Within PET-MAD-S 1.6 (machine-learned potential), Y2GaIn2As [Amm2] is found to have a ΔEf of -0.72 eV atom⁻¹.